| formula | space group | system | method | work function [eV] |
|---|---|---|---|---|
| Cr5B2P | I4/mcm, No. 140 | (101) facet, Cr-terminated, with B beneath | r²SCAN | 4.21 |
| SmMgPd | P-62m, No. 189 | (11-20) facet, Mg-terminated, with 2 Sm beneath | r²SCAN | 3.01 |
| La3Au3Sb4 | I-43d, No. 220 | (211) facet, Sb-terminated, with La beneath | r2SCAN+rVV10 | 3.77 |
| Ca2FeNi3Ge4 | P-4m2, No. 115 | (101) facet, terminated by a half-occupied layer of Ca, with FeGe beneath | r²SCAN | 3.12 |
| BaPtP | P213, No. 198 | (111) facet, P-terminated, with 3 Pt beneath | r²SCAN | 3.57 |
| Ag2MgGeTe4 | I-42m, No. 121 | (110) facet, MgGeTe2-terminated, with Te beneath | r2SCAN+rVV10 | 5.19 |
| B2 OsAl | - | (100) facet, Os-terminated, with Al beneath | r²SCAN | 5.31 |
| perovskite-type LuRh3B | - | (110) facet, terminated by 2 Rh, with LuRhB beneath | r²SCAN | 4.15 |
| Nd2Zn5Sn | Cmcm, No. 63 | (010) facet, Sn-terminated, with 2 Nd beneath | r²SCAN | 4.07 |
| U2Co2In | P4/mbm, No. 127 | (110) facet, terminated by a half-occupied layer of In, with U beneath | r²SCAN | 3.69 |
| Ca3IrIn3Sn2 | P-62m, No. 189 | (0001) facet, Ca3Ir-terminated, with In3Sn2 beneath | r²SCAN | 2.86 |
| Ba5Sn3 | I4/mcm | (001) surface, ending in half a plane of Sn over 2 Ba | r²SCAN | 3.16 |
| Cu2AlSe2S | Cc, No. 9 | (110) facet, Cu-terminated, with Se beneath | r²SCAN | 5.48 |
| MnV5O12 | C2, No. 5 | (100) facet, terminated by 3 O, with O beneath | r²SCAN | 5.02 |
| Hf2Pt2InSb | I-42d, No. 122 | (001) facet, Hf2InSb-terminated, with 2 Pt beneath | r²SCAN | 3.73 |
| HfNiCuSi2 | I-4m2 | (001) surface, ending in Si over Hf | r²SCAN | 4.91 |
| Hf2RhAl3 | R-3m, No. 166 | (01-12) facet, terminated by a half-occupied layer of Al, with Hf beneath | r²SCAN | 4.03 |
| Pt2Ga3 | P-3m1, No. 164 | (01-11) facet, Ga-terminated, with Pt beneath | r²SCAN | 4.47 |
| Nb3GaC | Cmcm, No. 63 | (001) facet, Nb-terminated, with C beneath | r²SCAN | 3.85 |
| MnIr2Te6 | C2/m, No. 12 | (100) facet, Te-terminated, with Ir beneath | r²SCAN | 4.84 |
| La4SnBi2 | I-42d | (110) surface, ending in La over Bi | r2SCAN+rVV10 | 3.05 |
| Ni2B | I4/mcm, No. 140 | (211) facet, B-terminated, with Ni beneath | r²SCAN | 5.23 |
| Zr7S12 | P-1, No. 2 | (001) facet, terminated by a half-occupied layer of Zr, with 6 S beneath | r²SCAN | 4.14 |
| IrGe4 | P3121 | (10-10) surface, ending in Ge over Ge | r²SCAN | 4.48 |